| Crystal | Space group | System | Method | Remark | Result |
|---|---|---|---|---|---|
| Si6C5Ge | Cm | neutral Cu interstitial, 24-atom cell | DFT-PBE | - | largest displacement of a host atom 0.718 angstrom |
| (010) ordered NiGe₀.₅Si₀.₅ surface | Pmn2₁, no. 31 | 16.0-Å-thick slab | DFT-PBE | - | average nearest-neighbor distance ⟨d_NN⟩ 2.327 angstrom; slab thickness between the outermost nuclei 15.23 angstrom; minimum interatomic distance 2.265 angstrom |
| (112̄0) ordered AlAs₀.₅P₀.₅ surface | P3m1, no. 156 | 9.9-Å-thick slab | MACE-MPA-0 (machine-learned potential) | - | surface energy σ 0.65 J/m^2 |
| PbMg2Br6 | Cm | - | PBE+D3(BJ) | - | lattice parameter along the a axis 6.850 angstrom; unit-cell parameter b 3.957 angstrom; unit-cell edge length c 19.39 angstrom; theoretical density 4.678 g cm⁻³; average nearest-neighbor distance ⟨d_NN⟩ 2.806 angstrom; mean bond length at the Br site for 3-fold coordination 2.807 angstrom |
| PtAu | R3̄m, no. 166 | - | DFT-PBEsol | - | formation energy per atom 0.03 eV atom⁻¹ |
| ZnSiN₂ | R3m, no. 160 | neutral v_{N} center (next to 3 Si and 1 Zn), biaxially strained by -1.2% in the (0001) plane (ordered-cell indices), supercell of 28 atoms, chemical potentials of the pure elements | DFT-r2SCAN | doubtful: it includes the strain energy of another functional's geometry | formation energy 5.44 eV |
| CuGaSSe | Cc | (010) surface, 11.5 Å film | DFT-PBE | - | electron affinity (EA) 4.11 eV |
| delafossite PdCoO2 | R-3m | - | DFT-PBE | - | V/N 10.6 Å³/atom |
| Ba₄Ti₂PtO₁₀ | Cmce, no. 64 | neutral v_{O} center (next to 2 Ti), vs. pure elements, 34 atoms/cell | SevenNet-0 (machine-learned potential) | - | formation energy 3.27 eV |
| In₂AlAs₂Sb | P3m1, no. 156 | Si_{Sb} center, site fraction 1/4 | DFT-PBEsol | - | lattice parameter along the a axis 4.252 angstrom; unit-cell edge length c 10.61 angstrom; average bond length at the dopant site (4 nearest neighbors) 2.552 angstrom; ΔV/V (per-atom volumes) -2.546 % |
| MgSn3O4 | I4mm | neutral O vacancy, 32-atom cell | r2SCAN+D3(BJ) | - | average outward displacement of the defect's nearest neighbors -0.024 angstrom; largest displacement of a host atom 0.142 angstrom |
| ordered Sc₀.₅In₀.₅N | C2/m, no. 12 | - | PET-OMat-S+D3(BJ) (machine-learned potential) | - | compression modulus 183 GPa |
| (112̄0) SnP surface | P3̄m1, no. 164 | 4.2-Å-thick slab | DFT-PBE | - | surface energy σ 0.44 J/m^2 |
| Na3HF2 | C2/m | (001) surface, 12.7 Å film | DFT (LDA) | - | surface energy σ 0.56 J/m^2 |
| CdTe | P3m1 | neutral Cd vacancy, 36-atom cell | DFT-PBEsol | - | average outward displacement of the defect's nearest neighbors -0.286 angstrom; largest displacement of a host atom 0.314 angstrom |
| ordered Sn₀.₅Ge₀.₅O₂ | Cmmm, no. 65 | - | PBE0@PBE | - | theoretical E_g (direct) 3.492 eV |